DFT results

Crystal; Space group; Case; Functional; Cell volume per atom [A^3/atom]
Zr₂Pd₂InP; I4̄2d; (100) in-plane biaxial strain of +1.5%; r2SCAN meta-GGA; 20.1
TaNbCo2; P21/m; -; MACE-MPA-0 (machine-learned potential); 14.3
GdAuOS; Cmme; -; r2SCAN meta-GGA; 18.0
CuSbSeTe; R-3m; -; PET-OMat-S+D3(BJ) (machine-learned potential); 24.7